Calculated properties

Ac2AsSe in Fd-3m was studied in r²SCAN, where its magnetization M equals 0.0 Bohr magnetons per atom. WSi2O6 in Pbcn, #60 was studied in r2SCAN+U, where its magnetization M equals 0.0 Bohr magnetons per atom. 2H delafossite CuAlO2 was studied in r²SCAN, where its magnetization M equals 0.0 Bohr magnetons per atom. Cu3Zr2N2S3 in R3m, #160 was studied in r²SCAN, where its magnetization M equals 0.0 Bohr magnetons per atom. RbRhSnO4 in P21/m was studied in r²SCAN, where its magnetization M equals 0.0 Bohr magnetons per atom. Zr12Au4C9Bi6 in P-3, #147 was studied in r²SCAN, where its magnetization M equals 0.0 Bohr magnetons per atom. Within r2SCAN+D4, 1T-TiSe2 in P-3m1 is found to have a magnetization M of 0.0 Bohr magnetons per atom. Within r²SCAN, Cs2BaHf2O6 in I4/mmm, #139 is found to have a magnetization M of 0.0 Bohr magnetons per atom. Al24SnGe4TcO48 in C2/m was studied in r²SCAN (remark: the magnetic order is undecided), where its magnetization M equals 0.0 Bohr magnetons per atom. Ba2MgS3 in Pnma, #62 was studied in r2SCAN+rVV10, where its magnetization M equals 0.0 Bohr magnetons per atom. Within r2SCAN+rVV10, In2ONF in Ibca, #73 is found to have a magnetization M of 0.0 Bohr magnetons per atom. Ca2Cu2Ga in Immm was studied in r²SCAN, where its magnetization M equals 0.0 Bohr magnetons per atom. pyrochlore Lu2V2O7 was studied in r2SCAN+U, where its magnetization M equals 0.2 Bohr magnetons per atom. As measured, it has a saturation moment per atom of 0.169 μB (pyrochlore, 4.2 K). Within r²SCAN, YCoAl in Imma, #74 (remark: the magnetic order is undecided) is found to have a magnetization M of 0.0 Bohr magnetons per atom. BaCaY2F10 in Cmc21 was studied in r2SCAN+rVV10, where its magnetization M equals 0.0 Bohr magnetons per atom. PrNi7 in C2/m was studied in r²SCAN (remark: 4f moments left out), where its magnetization M equals 0.4 Bohr magnetons per atom. Within r²SCAN, NaMgAlB14C6N8 in P3 is found to have a magnetization M of 0.0 Bohr magnetons per atom. BaNi7Co2O18 in C2/m, #12 was studied in r2SCAN+U+rVV10, where its magnetization M equals 0.0 Bohr magnetons per atom. Ba2LaN2 in R-3m was studied in r²SCAN, where its magnetization M equals 0.0 Bohr magnetons per atom. Within r2SCAN+rVV10, SbAsS3 in P21/c, #14 is found to have a magnetization M of 0.0 Bohr magnetons per atom. Mg5Sn3Si2P10 in I-4, #82 was studied in r2SCAN+rVV10, where its magnetization M equals 0.0 Bohr magnetons per atom. NiAl4GeO9 in P-1, #2 was studied in r2SCAN+U, where its magnetization M equals 0.0 Bohr magnetons per atom. Within r²SCAN, Ba4Nb12O19 in Pmmm, #47 is found to have a magnetization M of 0.0 Bohr magnetons per atom. Within HSEsol, Ba14Ag13ZnSiSb13 in P-6 is found to have a magnetization M of 0.0 Bohr magnetons per atom.